First-principles data

## YCuGa2 in Cmcm
r2SCAN meta-GGA results
mean Bader charge (Y): 1.70 e
mean Bader charge (Cu): -0.75 e
mean Bader charge (Ga): -0.48 e

## orthorhombic Ga6Sc5Zr in Cmmm
r2SCAN meta-GGA results
mean Bader charge (Sc): 1.36 e
mean Bader charge (Zr): 0.99 e
mean Bader charge (Ga): -1.30 e

## monoclinic CsRbReS4 in P21/m
r²SCAN+rVV10 results
mean Bader charge (Cs): 0.83 e
mean Bader charge (Rb): 0.82 e
mean Bader charge (Re): 1.36 e
mean Bader charge (S): -0.75 e

## Pd3Pt4Ag2 in P3m1
r2SCAN meta-GGA results
mean Bader charge (Pd): 0.03 e
mean Bader charge (Pt): -0.10 e
mean Bader charge (Ag): 0.16 e

## tetragonal HfNi2Y in P4/mmm
r2SCAN meta-GGA results
mean Bader charge (Y): 1.48 e
mean Bader charge (Hf): 1.44 e
mean Bader charge (Ni): -1.46 e

## orthorhombic Ca4PdZn3 in Pmm2
r2SCAN meta-GGA results
mean Bader charge (Ca): 1.31 e
mean Bader charge (Pd): -1.69 e
mean Bader charge (Zn): -1.19 e

## Y3Mg2Ga in P-3m1
r2SCAN meta-GGA results
mean Bader charge (Y): 1.18 e
mean Bader charge (Mg): -0.64 e
mean Bader charge (Ga): -2.26 e

## triclinic C28H14F10N4 in P-1
r²SCAN+rVV10 results
mean Bader charge (C): 0.32 e
mean Bader charge (H): 0.08 e
mean Bader charge (N): -0.81 e
mean Bader charge (F): -0.67 e